Calculations on Mg2CoAg (P4/mmm) with PBEsol (remark: doubtful) yield a near-Fermi-level density of states (DOS, window half-width ≈ 0.2 eV) of 0.589 states/eV per atom.

With LDA (VWN), we obtain for SmRuSi (P4/nmm, No. 129) (+1.6% (001) biaxial strain) a near-Fermi-level density of states (DOS, window half-width ≈ 0.2 eV) of 4.459 states/eV per atom, a spin polarisation in the vicinity of the Fermi level of 92.55 % and a largest single-site spin moment (m_max) of 5.639 μ_B.

With PBE, we obtain for C15 CaRh2 (under 2.5 GPa pressure) a near-Fermi-level density of states (DOS, window half-width ≈ 0.2 eV) of 1.065 states/eV per atom.

Calculations on HfTiN (Pmn21, No. 31) (uniaxial [010] strain of +0.8%) with LDA yield a near-Fermi-level density of states (DOS, window half-width ≈ 0.2 eV) of 0.479 states/eV per atom.

Calculations on rock-salt cadmium(II) telluride (uniaxial [110] strain of -1.5%) with revTPSS yield a near-Fermi-level density of states (DOS, window half-width ≈ 0.2 eV) of 0.388 states/eV per atom and an avg. Fermi velocity v_F of 5.324 10⁵ m/s.

With PBE, we obtain for CSi5 (P3m1, No. 156) a near-Fermi-level density of states (DOS, window half-width ≈ 0.2 eV) of 0.097 states/eV per atom.

Calculations on Ni4MgGe (P-6m2) (at 15 GPa) with PBEsol yield a near-Fermi-level density of states (DOS, window half-width ≈ 0.2 eV) of 0.576 states/eV per atom.

With WC, we obtain for SmSbTe (P4/nmm) (+2.25% shear strain between [110] and [001]) a near-Fermi-level density of states (DOS, window half-width ≈ 0.2 eV) of 2.691 states/eV per atom, a spin polarisation in the vicinity of the Fermi level of 82.11 % and a largest single-site spin moment (m_max) of 5.456 μ_B.